At the DFT-r2SCAN level, W on In's site with added H near the interface of amorphous HfO2 on amorphous In3GaZn2O8 (6.6 Å into the amorphous In3GaZn2O8 from interface 1) (remark: one site in one model; shallow levels aren't counted) shows a stable defect charge from VBM to CBM of amorphous In3GaZn2O8 of 4 e.

According to HISS, extra H atom at an interstitial site near the amorphous Al2O3/amorphous In3GaZn2O8 interface (distance to interface 2 = 3.6 Å, in a-In3GaZn2O8, CN(O) = 1 at q = +1, CN(In) = 1 and CN(Zn) = 1 at q = -1) (remark: one site in one model; shallow levels aren't counted) has a stable defect charge from VBM to CBM of amorphous In3GaZn2O8 of 1 e.